First-principles data

| Crystal | Space group | Case | Theory | Result |
|---|---|---|---|---|
| MnRhSe4 | P2/m | free-standing 2D crystal, 1-layer | r2SCAN+rVV10 | mean distance to the closest neighbouring atom 2.470 Å; thickness between the outermost atoms 2.911 Å; lattice parameter a 3.518 Å; b 5.931 Å |
| (110)-oriented Ni5Ir4 surface | I4/mmm | 11.0 Å thick film | r²SCAN | mean distance to the closest neighbouring atom 2.534 Å; separation of the film's two opposite outermost atomic planes 9.056 Å; separation of the closest pair of atoms 2.509 Å |
| (001)-oriented ZrSi2O6 surface | C2/c | 7.6 Å thick film | HSE06 | mean distance to the closest neighbouring atom 1.669 Å; separation of the film's two opposite outermost atomic planes 7.378 Å; separation of the closest pair of atoms 1.604 Å |
| RaAg2SnS4 | I222 | (010) surface, 14.5 Å film | HSE06 | mean distance to the closest neighbouring atom 2.525 Å; separation of the film's two opposite outermost atomic planes 14.09 Å; separation of the closest pair of atoms 2.391 Å |
| (010)-oriented Ag4AuPd surface | C2/m | 8.1 Å thick film | r²SCAN | mean distance to the closest neighbouring atom 2.821 Å; separation of the film's two opposite outermost atomic planes 6.105 Å; separation of the closest pair of atoms 2.809 Å |
| (101)-oriented Ru5TaSi4 surface | P4/mmm | 11.4 Å thick film | r²SCAN | mean distance to the closest neighbouring atom 2.445 Å; separation of the film's two opposite outermost atomic planes 10.62 Å; separation of the closest pair of atoms 2.347 Å |
| (001)-oriented SnRuCe surface | C2/m | 14.4 Å thick film | r²SCAN | mean distance to the closest neighbouring atom 2.382 Å; separation of the film's two opposite outermost atomic planes 12.69 Å; separation of the closest pair of atoms 2.139 Å |
| Ta2Ni3 | P4/nmm | (110) surface, 8.9 Å film | r²SCAN | mean distance to the closest neighbouring atom 2.484 Å; separation of the film's two opposite outermost atomic planes 6.660 Å; separation of the closest pair of atoms 2.458 Å |
| (001)-oriented Ag2Au6Mn surface | C2/m | 16.4 Å thick film | r²SCAN | mean distance to the closest neighbouring atom 2.847 Å; separation of the film's two opposite outermost atomic planes 15.42 Å; separation of the closest pair of atoms 2.816 Å |
| Lu2ZrO5 | - | (001) film, about 11 Å thick (on the ordered crystal's own axes), with Y for the outermost Lu | PBEsol | mean distance to the closest neighbouring atom 2.070 Å; thickness between the outermost atoms 8.849 Å; substituent–host NN distance in the slab 2.029 Å |
| (110)-oriented Zn4YSr3 surface | P4/mmm | 7.9 Å thick film | r²SCAN | mean distance to the closest neighbouring atom 3.151 Å; separation of the film's two opposite outermost atomic planes 5.718 Å; separation of the closest pair of atoms 2.932 Å |
| (010)-oriented HgCd4S4Te surface | Cm | 8.4 Å thick film | HSE06 | mean distance to the closest neighbouring atom 2.521 Å; separation of the film's two opposite outermost atomic planes 7.412 Å; separation of the closest pair of atoms 2.452 Å |
| (100)-oriented SnPd3 surface | I4/mmm | 6.1 Å thick film | r²SCAN | mean distance to the closest neighbouring atom 2.734 Å; separation of the film's two opposite outermost atomic planes 4.098 Å; separation of the closest pair of atoms 2.700 Å |
| (101)-oriented CoSc4 surface | I4/m | 8.9 Å thick film | PBEsol | mean distance to the closest neighbouring atom 2.479 Å; separation of the film's two opposite outermost atomic planes 8.153 Å; separation of the closest pair of atoms 2.255 Å |
| (10-11)-oriented Cu2Co3 surface | R-3m | 8.5 Å thick film | r²SCAN | mean distance to the closest neighbouring atom 2.414 Å; separation of the film's two opposite outermost atomic planes 7.933 Å; separation of the closest pair of atoms 2.359 Å |
| AgBS2 | - | thin film exposing the (100) face, ≈13-Å-thick layer with the outermost S substituted by O, indices in the ordered crystal's lattice basis | PBEsol | mean distance to the closest neighbouring atom 1.869 Å; thickness between the outermost atoms 10.67 Å; substituent–host NN distance in the slab 1.288 Å |
| Mn3Ru2CoAs3 | Amm2 | (010) surface, 5.5 Å film | r²SCAN | mean distance to the closest neighbouring atom 2.470 Å; separation of the film's two opposite outermost atomic planes 4.125 Å; separation of the closest pair of atoms 2.409 Å |
| (001)-oriented AlCu2Co2 surface | I4/mmm | 7.1 Å thick film | PBEsol | mean distance to the closest neighbouring atom 2.430 Å; separation of the film's two opposite outermost atomic planes 5.635 Å; separation of the closest pair of atoms 2.428 Å |
| (001)-oriented TiZr2O6 surface | P4_2/mnm | 14.1 Å thick film | HSE06 | mean distance to the closest neighbouring atom 1.954 Å; separation of the film's two opposite outermost atomic planes 12.49 Å; separation of the closest pair of atoms 1.843 Å |
| PtSSe | P-3m1 | free-standing 2D crystal, 1-layer | r2SCAN+D3(BJ) | mean distance to the closest neighbouring atom 2.437 Å; thickness between the outermost atoms 2.574 Å; lattice parameter a 3.605 Å |
| ZnTi2N | - | thin film exposing the (10-10) face, thickness ~13 Å, Hf replacing the outermost Ti atoms | PBEsol | mean distance to the closest neighbouring atom 2.200 Å; thickness between the outermost atoms 11.68 Å; substituent–host NN distance in the slab 2.130 Å |
| (11-20)-oriented Zn2HgS3 surface | P3m1 | 3.9 Å thick film | HSE06 | mean distance to the closest neighbouring atom 2.297 Å; separation of the film's two opposite outermost atomic planes 2.589 Å; separation of the closest pair of atoms 2.257 Å |
| V3Mn | Fm-3m | (110) surface, 8.2 Å film | r²SCAN | mean distance to the closest neighbouring atom 2.434 Å; separation of the film's two opposite outermost atomic planes 6.308 Å; separation of the closest pair of atoms 2.366 Å |
| (010)-oriented HgMgS2 surface | Pmc2_1 | 7.0 Å thick film | HSE06 | mean distance to the closest neighbouring atom 2.434 Å; separation of the film's two opposite outermost atomic planes 4.986 Å; separation of the closest pair of atoms 2.405 Å |